Computed values

We ran PET-OMAD-S+D3(BJ) (machine-learned potential) on Sn2BiSbSeS4 in Cm and found that its bulk modulus K is 49 GPa.
We ran PET-OMAD-S (machine-learned potential) on La2AuAl6Ge4 in R-3m and found that its shear modulus (VRH average) is 29.00 GPa, its polycrystalline Young's modulus (Hill) is 77.15 GPa, its elastic modulus C<sub>11</sub> is 114.9 GPa, its elastic modulus C<sub>12</sub> is 55.41 GPa, its elastic modulus C<sub>13</sub> is 56.74 GPa and its elastic modulus C<sub>33</sub> is 113.5 GPa.
When orthorhombic Ca<sub>7</sub>Pd<sub>2</sub>Au<sub>2</sub> in Imm2 is calculated with MACE-MPA-0 (machine-learned potential) (remark: without LO-TO splitting), the highest phonon wavenumber at q = 0 (without LO–TO splitting) is 182 cm-1.
We ran optB88-vdW on Nb<sub>Ta</sub> in orthorhombic TiTaCo<sub>5</sub>Pt in Pmm2 (substituted fraction x = 1/4) and found that its density of electronic states g(E) within roughly 0.4 eV on either side of the Fermi level is 1.040 states/eV per atom.
When Al<sub>Sn</sub> (site 6 of 8) in trigonal Au<sub>5</sub>Cu<sub>3</sub>Sn<sub>8</sub> in P3m1 (substituted fraction x = 1/24) is calculated with PBEsol, the density of electronic states g(E) within roughly 0.4 eV on either side of the Fermi level is 0.338 states/eV per atom.
When Cd<sub>Ga</sub> in tetragonal Pt<sub>4</sub>GaSn in P4/mmm (substituted fraction x = 1/4) is calculated with rev-vdW-DF2, the density of electronic states g(E) within roughly 0.4 eV on either side of the Fermi level is 0.388 states/eV per atom.
When trigonal Hf<sub>2</sub>Ni<sub>4</sub>ZnAl(10-10) in P-3m1 (7.0 Å slab) is calculated with r²SCAN, the density of electronic states g(E) within roughly 0.2 eV on either side of the Fermi level is 0.545 states/eV per atom.
We ran PBEsol on Hg<sub>Al</sub> (site 1 of 2) in tetragonal CuAl<sub>3</sub> in I4/mmm (substituted fraction x = 1/24) and found that its density of electronic states g(E) within roughly 0.4 eV on either side of the Fermi level is 0.364 states/eV per atom.